| Formula | Space group | Case | Theory | Result |
|---|---|---|---|---|
| Janus SnSSe | #156 | - | optB88-vdW | calculated smallest direct gap 0.741 eV |
| TiNbB2 | #123 | - | LDA | volume 11.4 Å³/atom |
| Cs6CdZnBr10 | I-42m | +1% biaxial strain in the (001) plane | PET-OMAD-S (machine-learned potential) | volume 38.8 Å³/atom |
| Mo3ReS8 | #187 | (0001) biaxial strain, ε = -2.4% | rev-vdW-DF2 | density of states within about 0.4 eV of the Fermi level 0.235 states/eV per atom |